crystal; system; method; e²qQ/h for ²⁵Mg [MHz]; local spin population from Voronoi analysis [electrons]
rock-salt MgO; Pd-for-Mg substitution, charge 0, spin 1, about Oh symmetry, nucleus: Mg with 6 O at 2.04 to 2.11 Å, 4.24 Å from the atom with the most spin, mean of 6 alike; PBEsol on HSE06 geometries; -2.16; 0.009